DFT results

Task: estimate the PBEsol+D3 result for AuInSn [P42/mmc] (remark: doubtful: it includes the strain energy of another functional's geometry).
Answer: total energy with respect to the F-43m structure -9.84 meV atom⁻¹

Task: estimate the PBEsol result for TlSeO3F [P21/m, #11].
Answer: heat of formation -1.0 eV per atom